We ran HISS on WMoRu₃Ag₃ (Amm2) and found that its mean atomic volume is 15 Å³/atom.
We ran BLYP on CoPtSi4 (P4/mmm) (at 12 GPa) and found that its calculated band-gap energy is 0.0 eV.